We ran PBEsol on Cs₃H₂F (P-3m1) and found that its elastic Debye temperature is 156.1 K.
When Ag₂HgSiSe₃Te (Cm) is calculated with PBEsol, the elastic Debye temperature is 169.9 K.
When Li₂ZnBr₄ (P-42m) is calculated with PBEsol+U+D3(BJ)-ATM, the elastic Debye temperature is 153.9 K.
We ran r2SCAN on CuInS₂ (R3m) and found that its elastic Debye temperature is 269.5 K. In the lab, CuInS2 (roquesite, I-42d) shows a Debye temperature of 273 K (extrapolated to 0 K).
We ran PET-OMat-S (machine-learned potential) on Ga3AlN2SbP (Cm) and found that its elastic Debye temperature is 335.4 K.
When RbLiF2 (Cmcm) is calculated with PBEsol, the elastic Debye temperature is 321.6 K.
When SnSbAsO₆ (P312) is calculated with SOGGA, the elastic Debye temperature is 405.4 K.
We ran PET-MAD-S 1.6 (machine-learned potential) on Ag₂B (Immm) and found that its elastic Debye temperature is 220.3 K.
We ran PBEsol on ScNiSn (F-43m) and found that its elastic Debye temperature is 329.7 K.
We ran SevenNet-l3i5 (machine-learned potential) on CdGaBiTe₂Se₂ (C2) and found that its elastic Debye temperature is 121.1 K.
When post-perovskite CaPtO₃ is calculated with PBEsol, the elastic Debye temperature is 446.1 K.
We ran PBEsol+D3(BJ) on ordered Mg₀.₅Hg₀.₅S (R3m) and found that its elastic Debye temperature is 192.9 K.